[PBEsol] C4GeSn5 in I-4m2, tetragonal (remark: without LO-TO splitting): highest-frequency Γ mode without LO–TO splitting = 594 1/cm
[DD-r2SCANH] CaZn2Al2Se6 in P1: calculated direct gap Eg,dir = 3.508 eV
[LDA] BiO2Y2 in I4/mmm, tetragonal: mean atomic volume = 19.0 Å³ per atom
[r2SCAN] N2RbTa in R-3m, rhombohedral: D_calc = 8.361 g/cc, ⟨dNN⟩ = 2.323 Å, lattice parameter a = 3.185 Å, unit cell dimension c = 19.97 Å, avg. NN distance at the Rb site (6 neighbors) = 2.914 Å
[SevenNet-0 (machine-learned potential)] Ba3In2O5Se in P4/mmm, tetragonal: K0 = 66 GPa
[AM05] BeCd2MgSe3Te in Cm, monoclinic: mean atomic volume = 26.2 Å³ per atom
[PBEsol] MnMo2Ti3 in R-3m, rhombohedral: DOS within ~0.2 eV of EF = 1.022 states/eV per atom, Hill shear modulus = 65.16 GPa, Hill Young's modulus EH = 174.6 GPa, elastic constant C11 = 264.4 GPa, elastic constant C12 = 97.70 GPa, elastic constant C13 = 165.2 GPa
[r2SCAN] MnRh2 in C2/m, on the lattice of MnPd2: magnetization M = 1.26 μB per atom
[r2SCAN] BaF8Ra3 in Pm-3m, cubic: mean atomic volume = 21.3 Å³ per atom
[MS2] BaTe in R3m: calculated bandgap = 1.88 eV
[r2SCAN] GeLiPSe in R3m, rhombohedral: D_calc = 3.661 g/cc, ⟨dNN⟩ = 2.346 Å, lattice parameter a = 3.840 Å, unit cell dimension c = 20.20 Å, avg. NN distance at the Li site (4 neighbors) = 2.434 Å
[BEEF-vdW] Ge2HfNb in R-3m, rhombohedral: E_form = -0.30 eV per atom
[r2SCAN+rVV10] Heusler Co2GeMn, -3% biaxial strain in the (001) plane: magnetization M = 1.25 μB per atom; vs measured: unstrained Co2GeMn (Heusler, Fm-3m): saturation moment per atom 1.23 μB
[SevenNet-0 (machine-learned potential)] InAl3P2Sb2 in Cm: lowest optical-branch frequency at the BZ center (negative for an imaginary mode) = 55.79 1/cm
[r2SCAN] Au2CaSr in Fm-3m, cubic: bulk resistivity at room temperature = 13.3 μΩ-cm
[SevenNet-0 (machine-learned potential)] TiNbMoAl in P4mm: Hill shear modulus = 25.32 GPa, Hill Young's modulus EH = 72.10 GPa, elastic constant C11 = 202.0 GPa, elastic constant C12 = 161.7 GPa, elastic constant C13 = 150.6 GPa, elastic constant C33 = 149.7 GPa
[PBEsol] Ta2O5 in Cmmm, +1.5% shear strain between [001] and [100] (remark: doubtful: two programs disagree under PBEsol): static dielectric constant = 122.1; vs measured: unstrained Ta2O5 (amorphous): static permittivity 23
[PBEsol] Ca2CdH6 in Fm-3m, cubic: E_form = -0.23 eV per atom
[MACE-MPA-0 (machine-learned potential)] AlBGa2Sb4 in P3m1, trigonal, -2% biaxial strain in the (0001) plane: elastic strain energy = 7.532 meV per atom, ⟨σ∥⟩ (tension positive) = -2.271 GPa
[r2SCAN] AgSn2 in C2/m, monoclinic: DOS within ~0.2 eV of EF = 0.388 states/eV per atom
[r2SCAN] N4Ti4Zr in I4/m, tetragonal, -4.5% biaxial strain in the (001) plane (remark: without LO-TO splitting): highest-frequency Γ mode without LO–TO splitting = 700 1/cm
[HSE06] Ba3O7Sr4 in Immm, orthorhombic: calculated bandgap = 3.85 eV
[GFN1-xTB (tight binding)] C9Si in R3m (remark: without LO-TO splitting): highest-frequency Γ mode without LO–TO splitting = 1287 1/cm
[PBEsol] MgAl2HfO6 in R3: static dielectric constant = 13.1